First-principles data

r²SCAN run on low quartz (silica), Na-Ge pair (Na_i–Ge_Si), net spin moment: 1 μB for charge 0, 0 μB for charge -1, metastable defect configuration for charge 0 (remark: it has rearranged away from the named sites; one charge is never the lowest (negative U); from an extrapolated curve; such barriers missed their lab check, and real ones can be far lower) finished: classical hole capture barrier at charge -1 from the configuration coordinate diagram = 0.96 eV